DFT results

trigonal Hf5S6Se4 [P3m1], substitutional Zr impurity at the Hf site (Zr_Hf) (site 4 of 5), substitution level 1/15
functional: PBE+D3(BJ)
lattice constant a: 3.652 Å
lattice constant c: 29.46 Å
mean distance from the doped site to its 6 nearest neighbours: 2.564 Å
change in volume per atom: -0.007 %

VRu2Fe [Fm-3m], Ta substituting for V, 1 in 8
functional: DFT-PBEsol
lattice constant a: 5.935 Å
mean distance from the doped site to its 8 nearest neighbours: 2.615 Å
change in volume per atom: 1.367 %

CdZn2S3 [P3m1], Cu substituting for Cd, 1 in 4
functional: DFT-r2SCAN
lattice constant a: 3.865 Å
lattice constant c: 9.620 Å
mean distance from the doped site to its 4 nearest neighbours: 2.283 Å
change in volume per atom: -3.261 %

NiPd [P-3m1]
functional: DFT-PBE
lattice constant a: 2.693 Å
lattice constant c: 8.521 Å
density: 10.24 g/cm³
mean distance to the nearest neighbour: 2.536 Å
shortest distance between two atoms: 2.434 Å

MoCoGe [P31m]
functional: DFT-PBE
lattice constant a: 6.089 Å
lattice constant c: 3.821 Å

AgIn [Pm], Cd substituting for Ag (next to 6 Ag and 6 In), 10% Cd
functional: DFT-r2SCAN
lattice constant a: 6.024 Å
lattice constant b: 4.570 Å
lattice constant c: 8.378 Å
mean distance from the doped site to its 12 nearest neighbours: 3.125 Å
change in volume per atom: 2.001 %

Sc4S3Se3, 2D slab
functional: DFT-PBE
lattice constant a: 3.807 Å
lattice constant b: 6.591 Å
height between the outermost atoms: 6.328 Å

cubic SrTiO3, substitutional La impurity at the Sr site (La_Sr), substitution level 1/8
functional: DFT-PBE
lattice constant a: 3.940 Å
mean distance from the doped site to its 12 nearest neighbours: 2.739 Å
change in volume per atom: 0.166 %